First-principles data

hybrid DFT (HSE06) predicts that In$_3$Al$_4$SbAs$_6$ (No. 8) has an energy of formation of -0.45 eV/atom.

MS-PBEl predicts that Fe2Ni3Au (P4/mmm) has a density of states within about 0.2 eV of the Fermi level of 0.771 states/eV per atom, a spin polarisation near the Fermi level of -61.12 % and a largest spin moment on one atom of 2.858 μB.

HSEsol gives Ta$_2$Rh (No. 140) (with the lattice vectors of Ta$_2$Co) a calculated band gap of 0.00 eV.

hybrid DFT (HSE06) gives AgIr$_7$ (No. 123) (biaxial ε$_∥$ = -1.5%, (110) plane) a density of states within about 0.2 eV of the Fermi level of 0.675 states/eV per atom, an energy relative to the unstrained cell of 11.45 meV/atom and a mean in-plane stress, positive in tension of -8.736 GPa.

DFT (PBEsol) predicts that B3 MgSe (biaxial ε$_∥$ = +2.25%, (111) plane) has an energy relative to the unstrained cell of 6.583 meV/atom and a mean in-plane stress, positive in tension of 1.792 GPa.

DFT (r2SCAN) predicts that ScO$_2$ (No. 12) (uniaxial strain ε = -1.5% along [100]) has a lowest optical phonon at the zone centre (negative if imaginary) of 195.6 cm⁻¹.

hybrid DFT (HSE06) gives Cu$_2$ZnSiSe$_2$Te$_2$ (No. 42) a calculated band gap of 1.03 eV.

DFT (PBEsol) predicts that FrScO$_2$ (No. 194) has a lowest optical phonon at the zone centre (negative if imaginary) of 35.50 cm⁻¹, a mean electronic relative permittivity of 4.979, a long-wavelength refractive index (mean over directions) of 2.231 and a birefringence (extraordinary less ordinary index) of -0.134.

DFT (PBEsol) gives Mg2Pb2SnS5 (R3m) (at 2 GPa) a lowest optical phonon at the zone centre (negative if imaginary) of 40.42 cm⁻¹.

DFT (r2SCAN) predicts that Hg$_3$CdSe$_4$ (No. 160) (with the lattice vectors of Hg$_3$ZnSe$_4$) has a lowest optical phonon at the zone centre (negative if imaginary) of 11.90 cm⁻¹.

DFT (r2SCAN) gives Ni$_5$AuSn$_6$ (No. 148) (biaxial ε$_∥$ = -2.25%, (0001) plane) a strain normal to the (0001) plane of 2.356 %.

DFT (r2SCAN) gives Na3EuBi2S6 (C2/m) a density of states within about 0.4 eV of the Fermi level of 0.395 states/eV per atom, a spin polarisation near the Fermi level of 48.03 %, a shear modulus (Hill average) of 22.96 GPa, a Young's modulus (Hill average) of 58.61 GPa, a largest spin moment on one atom of 6.388 μB and an energy of mixing from NaEuS2 and NaBiS2 in the R-3m structure of -1.234 meV/atom.

r2SCAN0+SOC predicts that Ti$_2$Fe$_3$P$_2$ (No. 160) (with the lattice vectors of Ti$_2$Ru$_3$P$_2$) has a calculated smallest direct gap of 2.559 eV.

hybrid DFT (HSE06) gives MgCdZn$_2$S$_4$ (No. 111) (+2% biaxial strain in (001), no Poisson relaxation) a calculated band gap of 2.97 eV.

MACE-MPA-0+D3(BJ) (machine-learned potential) gives RbZnP (P-6m2) a lowest optical phonon at the zone centre (negative if imaginary) of 78.71 cm⁻¹.

vdW-DF2 predicts that K$_2$MgGeSe$_2$S$_2$ (No. 5) has an energy of mixing from K2MgGeSe4 and K2MgGeS4 in the I-42m structure of 6.576 meV/atom.

SCAN gives LaPt2Al2B (P4/mmm) (remark: doubtful: it includes the strain energy of another functional's geometry) an energy of formation of -0.85 eV/atom.

DFT (r2SCAN) predicts that Rb$_3$CrO$_3$F$_3$ (No. 146) has a volume of 17.8 Å³/atom.

HSEsol gives TiMo5Sb2 (P-4m2) (on the lattice of TiV5Sb2) a density of states within about 0.2 eV of the Fermi level of 0.378 states/eV per atom.

HSEsol gives SrAg$_2$Sn$_3$ (No. 191) a volume of 25.4 Å³/atom.

vdW-DF3-opt2 predicts that MgBeGe$_2$P$_4$ (No. 82) (biaxial ε$_∥$ = -2.4%, (001) plane) has an energy relative to the unstrained cell of 8.856 meV/atom and a mean in-plane stress, positive in tension of -3.082 GPa.

DFT (r2SCAN) predicts that PtAgCu$_3$ (No. 160) has an energy of formation of 0.01 eV/atom.

DFT (r2SCAN) gives Ti$_4$Zr (No. 87) an energy of formation of 0.08 eV/atom.

DFT (PBEsol) gives KNaBa2Br6 (R3) (-1.5% biaxial strain in the (0001) plane) a static permittivity of 6.1.